Calculated properties

compound; space group; system; experiment; theory; remark; result
copper(I) bromide-IV; -; biaxial ε_∥ = +2.25%, (001) plane; unstrained CuBr (zincblende, F-43m): band gap 2.98 eV; HSE06; doubtful: the cell may not be fully relaxed; calculated minimum direct energy gap 2.410 eV
HgS2; Pa-3; -; -; PBEsol; -; volume 21.0 Å³ per atom